| crystal | space group | method | G [GPa] | Young's modulus [GPa] |
|---|---|---|---|---|
| Cu6VWSe8 | F-43m | r²SCAN+rVV10 | 18 | 48 |
| Sc11Ir4In9 | Cmmm | r²SCAN+rVV10 | 50 | 128 |
| Hf2Zn3Al3 | P4mm | DFT-r2SCAN | 83 | 201 |
| Tb5SnTe4 | I4/m | DFT-PBEsol | 32 | 83 |
| Y3SiN2 | Pmmn | r²SCAN+rVV10 | 72 | 180 |
| ZrNiPb | F-43m | r²SCAN+rVV10 | 72 | 183 |
| Mg4RuIn8Sn3As16 | I-4m2 | r²SCAN+rVV10 | 26 | 68 |
| WNi8 | I4/mmm | DFT-r2SCAN | 101 | 265 |
| Sc2CO | R-3m | DFT-PBEsol | 124 | 301 |
| MgZn2O3 | Immm | DFT-r2SCAN | 90 | 231 |
| Ni2NbSb | Fm-3m | DFT-r2SCAN | 22 | 63 |
| CaNi | R-3m | r²SCAN+rVV10 | 17 | 43 |
| Cu2Al2Te3S | C2 | DFT-r2SCAN | 29 | 76 |
| Sr2Ge2Bi | Cmmm | DFT-r2SCAN | 17 | 44 |
| WSi | P213 | DFT-r2SCAN | 143 | 359 |
| RbYSe2 | R-3m | r²SCAN+rVV10 | 26 | 64 |